Simulation summary

Compound; Symmetry; Case; Method; Remark; Electronic DOS in a window of about ±0.2 eV centered on the Fermi energy [states/eV per atom]
tellurium(111); Pm-3m, #221; d_slab = 10.9 Å; LDA; doubtful; 0.204
platinum dialuminide(100); I4/mcm, #140; d_slab = 12.2 Å; PBE; -; 0.417